First-principles data

Boltzmann equation in r2SCAN run on Mg5OS4 (space group I-4m2) finished: relative coherence contribution to the lattice thermal conductivity at 300 K (BTE, r2SCAN) = 3.23 %, lattice thermal conductivity anisotropy κ_max/κ_min at 300 K (r2SCAN) = 2.15, lattice thermal conductivity along the least conductive direction at 300 K (r2SCAN) = 5.30 W m-1 K-1, mean phonon Γ/ω (r2SCAN, 300 K) = 1.2 %, average lattice thermal conductivity at 300 K from the Boltzmann transport equation with r2SCAN = 9.37 W m-1 K-1
phonons alone in r2SCAN, at 300 K run on Sc3PS2 (space group Immm) finished: electronic mean free path ℓ at T = 300 K from r²SCAN, with any spin–orbit coupling correction included = 6.9 nm, resistivity due to phonon scattering at 300 K, calculated with the r2SCAN functional and any correction for spin-orbit interaction = 18.79 μΩ·cm